We ran PBEsol on a substitutional Al impurity at the Sn site in tetragonal Ag2 Mn1 S4 Sn1 (I-4) (substituted fraction x = 1/4) and found that its substitution energy is -1.41 eV. We ran vdW-DF2 on Si substituting for Ge in BaNiGe (Pnma) (1 in 8) (remark: doubtful: it includes the strain energy of another functional's geometry) and found that its substitution energy is 0.11 eV. When a substitutional Ga impurity at the Sn site in orthorhombic Ge2 Sn1 Zr5 (Fmmm) (substituted fraction x = 1/4) is calculated with HSE06, the substitution energy is 0.46 eV. When Zn substituting for Ga in InGeGaTe3 (P3m1) (1 in 4) is calculated with HSE06 (remark: doubtful: it includes the strain energy of another functional's geometry), the substitution energy is -0.10 eV. When a substitutional Au impurity at the Ni site in tetragonal Ag3 Cu2 Ni1 Sn2 (P-4m2) (substituted fraction x = 1/4) is calculated with PBEsol, the substitution energy is -0.22 eV. When a substitutional Pb impurity at the Al site in monoclinic Al1 In1 N4 Y2 (Pm) (substituted fraction x = 1/4) is calculated with r²SCAN, the substitution energy is 3.44 eV. We ran SOGGA on Sn substituting for Sb (3-fold site) in BaSb3 (C2/m) (1 in 24) and found that its substitution energy is 0.00 eV. We ran HSE06 on a substitutional Zr impurity at the Ti site in hexagonal Si3 Ti2 (P6_3/mmc) (substituted fraction x = 1/16) (remark: doubtful: it includes the strain energy of another functional's geometry) and found that its substitution energy is -0.19 eV. We ran r²SCAN on a substitutional Sb impurity at the Nb site (3-fold site) in trigonal Ba5 Nb4 O15 (P-3m1) (substituted fraction x = 1/4) and found that its substitution energy is 5.67 eV. We ran PBEsol on Sn substituting for Al in AgAlS2 (P3m1) (1 in 9) and found that its substitution energy is 2.34 eV. We ran LDA on a substitutional Pb impurity at the In site (next to 6 Au and 4 Cu) in tetragonal Au3 Cu1 In2 (P4mm) (substituted fraction x = 1/8) (remark: doubtful: it includes the strain energy of another functional's geometry) and found that its substitution energy is 0.78 eV. When a substitutional S impurity at the Br site (6-fold site) in tetragonal Ba1 Br5 Cs1 Li2 (P4/mmm) (substituted fraction x = 1/20) is calculated with HSE06 (remark: doubtful: it includes the strain energy of another functional's geometry), the substitution energy is 3.25 eV. When a substitutional S impurity at the I site in orthorhombic gold(I) iodide (AuI) (Cmme) (substituted fraction x = 1/16) is calculated with rVV10, the substitution energy is 1.10 eV. We ran HSE06 on Zr substituting for La (site 1 of 2) in LaZnSn (P63/mmc) (1 in 12) and found that its substitution energy is 2.18 eV. We ran SOGGA on a substitutional Pd impurity at the Li site in hexagonal Ag1 Ba2 Li1 P2 (P-6m2) (substituted fraction x = 1/4) and found that its substitution energy is 0.25 eV. When Sb substituting for Cd (site 3 of 3) in MgCd6Te7 (Cm) (1 in 12) is calculated with MACE-MPA-0 (machine-learned potential), the substitution energy is 1.96 eV.